Calculated properties

Task: estimate the PBEsol on r2SCAN geometries result for substitutional Zr on the Ta site in amorphous Ta50N32O18 (mean of the per-site values) (remark: not checked against measurements; a learned potential made the glass; sites were chosen for an easy hop of the host's atom).
Answer: energy gained on bringing a Ta vacancy from far away to a neighbouring site 0.34 eV, activation barrier for a jump into an adjacent vacant Ta site 0.92 eV and ΔQ relative to Ta self-diffusion (ΔEm − Eb, vacancy mechanism, Eb > 0 for attraction) -0.90 eV

Task: estimate the LAK + Landauer transport result for Ag impurity at the hcp Ru (11-22)[1-100] symmetric tilt GB (substitutional (Ru replaced), solute loading 1.06 atoms per nm²) (remark: the same calculation in r2SCAN missed its lab check on pure metals' clean boundaries; may not be converged).
Answer: ΔRA relative to the clean boundary 0.063 fΩ m², specific resistance 0.456 fΩ m², mean probability of electron backscattering at the interface 43.5 % and Landauer conductance per unit area 0.9529 ×10¹⁵ S/m²

Task: estimate the RPBE on r2SCAN geometries result for Ru in solid solution in nickel disilicide (space group Fm-3m, No. 225) (chemical potentials bounded by the elemental phases or spontaneous vacancy formation, competing compounds not considered) (remark: not checked against measurements).
Answer: Ni-rich equilibrium activation enthalpy of interstitial diffusion, with its most stable site as the zero of energy 4.11 eV and Si-rich equilibrium activation enthalpy of interstitial diffusion, with its most stable site as the zero of energy 5.05 eV

Q: What does r2SCAN+rVV10 give for Ga-La codoped zincblende AlN with 8.33% and 8.33% of the cations replaced, respectively (zero external stress, random alloy modelled by one Al40Ga4La4N48 SQS) (remark: not checked against measurements)?
A: The a-axis lattice parameter is 4.473 Å.

Q: What does harmonic transition-state theory on optB88-vdW//rev-vdW-DF2 give for the reaction ZrI4* + Al* → ZrI3* + AlI* on Al-terminated D023-ZrAl3(110) (remark: the same calculation in rev-vdW-DF2 missed its lab check on barriers; the saddle is only one stage's, and another may be higher; DFT didn't follow the whole path)?
A: The log10(kf/s⁻¹) at 200 °C, per site at unit coverages is 6.1, the log10(kf/s⁻¹) at 300 °C, per site at unit coverages is 7.3, the log10(kf/s⁻¹) at 400 °C, per site at unit coverages is 8.1 and the log10 of the reverse rate constant in s⁻¹ at 300 °C, per site at unit coverages is 11.0.

Task: estimate the HSE06 on r2SCAN geometries result for an O atom (bonded to 3 Ga at 1.86 to 1.90 Å) (the 2nd highest in coupling of 4 such) in Ga2O3 in the amorphous phase (quenched sample no. 7, free of defects) (remark: such values missed their lab check; a learned potential made the glass).
Answer: ¹⁷O quadrupolar coupling constant C_Q 6.20 MHz

Q: What does r2SCAN give for Ca diffusion via vacancies in nickel monoaluminide (space group Pm-3m, No. 221) (starting from an Ca_Ni–V_Ni pair, whose minimum-energy arrangement puts Ca on the Al sublattice) (remark: this method missed its lab check; may not be converged with the cell's size; an upper bound)?
A: The activation energy of diffusion at a fixed vacancy concentration is 2.63 eV.

Q: What does r2SCAN+rVV10 give for the etch step (*O)SiF3 + CH3F(g) → *OCH3 + SiF4(g) (CH3F breaking the last Si-O back bond; once the site has reacted with 1 HF) on α-quartz SiO2(0001) surface with 9.7 geminal OH groups per nm² (supercell cross-section 1.44 nm²)?
A: The zero-point vibrational energy (ZPVE) correction to the pre-reaction adsorption energy is 0.02 eV.

Task: estimate the rev-vdW-DF2 result for an ordered monolayer of the phosphonic acid C10H6F17O3P (R-PO(OH)2 → RPO3H* + H*, R = 1H,1H,2H,2H-perfluorodecyl, H* on a surface anion) on bare rutile TiO2(110) (2.61 molecules per nm², 1 per cell) (remark: this kind of calculation missed its lab check; sensitive to the slab's thickness; such changes were mostly too negative).
Answer: vacuum level shift ΔE_vac on coating, excluding band bending 0.25 eV

Task: estimate the r2SCAN+rVV10//rev-vdW-DF2 result for Ti(C6H6)2 adsorbed on the Si-terminated (111) face of C54-type TiSi2 after preadsorption of 8.8 Cl atoms per nm² (cell cross-section 1.82 nm^2) (remark: the same calculation in rev-vdW-DF2 missed its lab check on clean surfaces; the surface itself rearranges; an adsorbed state may be short-lived; the layer has a lower arrangement that the search missed; may include a further rebuilding of the surface).
Answer: E_ads (negative if bound) -1.44 eV

Task: estimate the r2SCAN molecular dynamics result for the recoil ejection of Cl from the surface of initially bare Ge(100), with buckled dimers (p(2×2)), then modified (added Cl: 3.1 per nm²) (kick along the outward normal to the Cl atom, which has 1 Cl-Ge bond to the surface and is outermost, 1.28 nm² cell at 0 K, one trajectory after a recoil of 4.041 eV).
Answer: kinetic energy of the chlorine atom's motion normal to the surface at 13.14 fs into the trajectory 3.05 eV, kinetic energy of the chlorine atom's motion normal to the surface at 25 fs into the trajectory 2.10 eV, kinetic energy of the chlorine atom's motion normal to the surface at 42.73 fs into the trajectory 1.22 eV, kinetic energy of the chlorine atom's motion normal to the surface at 65.66 fs into the trajectory 0.73 eV and kinetic energy of the chlorine atom's motion normal to the surface at 92.35 fs into the trajectory 0.52 eV

Task: estimate the r2SCAN on HSE06 geometries result for a substitutional S impurity at the O site paired with a substitutional Ta impurity at the Hf site in m-hafnium dioxide (charge 0, spin 1/2, on the O site with 3 Hf at a mean 2.08 Å, about C1 symmetry, nucleus: Hf with 7 O at 2.04 to 2.24 Å, 3.35 Å from the atom with the most spin) (remark: hardly checked against measurements for such a metal; the isotropic part lacks core polarization).
Answer: A_iso(¹⁷⁷Hf) 17.2 MHz and axial part (A∥ − A_iso)/2 of the ¹⁷⁷Hf hyperfine tensor -0.43 MHz

Task: estimate the r2SCAN+rVV10//rev-vdW-DF2 result for the Ir(CH2CHCH2)* → Ir(CH2CHCH)* + H* elementary reaction on Si-terminated IrSi ((011) facet, axes b < a < c) with an Si precoverage of 15.3 per nm² (cell cross-section 1.57 nm^2) (remark: the same calculation in rev-vdW-DF2 missed its lab check on clean surfaces' barriers; the surface itself rearranges; the layer is metastable).
Answer: reverse reaction barrier with respect to separately adsorbed products 2.24 eV

Task: estimate the RPBE//rev-vdW-DF2 result for MoF6* → MoF5* + F* on Mo(110) precovered with 23.2 B/nm² (cell cross-section 1.12 nm^2) (remark: this method puts whole depositions too far uphill; a ligand has nearly left the adsorbed molecule).
Answer: energy of reaction with all species adsorbed separately -1.12 eV

Q: What does harmonic transition-state theory on optB88-vdW//rev-vdW-DF2 give for the dissociation of adsorbed SiH2I2 into adsorbed SiH2I and adsorbed I on the Si-terminated (011) surface of PtSi (b < a < c setting) precovered with 17.7 Pt per nm² (cell cross-section 1.58 nm^2) (remark: the same calculation in rev-vdW-DF2 missed its lab check on clean surfaces' barriers; the surface itself rearranges; an adsorbed state may be short-lived; the saddle is mainly another motion than the bond's breaking; further bonds break past the saddle)?
A: The log10 of the reverse rate constant in s⁻¹ at 300 °C, per site at unit coverages is -0.7.

Q: What does r2SCAN+rVV10 give for a C atom (bonded to 3 H and C; one of 4 alike) of intact adsorbed Zr(NEtMe)4 on clean c-TaN(100) with a distorted structure (θ = 0.65 nm⁻²) (remark: the thin slab distorts; the surface is metastable, as it has a lower form)?
A: The C–H bond length is 1.09 Å, the d(C–C) is 1.53 Å and the height relative to the topmost heavy atom of the surface before adsorption is 5.9 Å.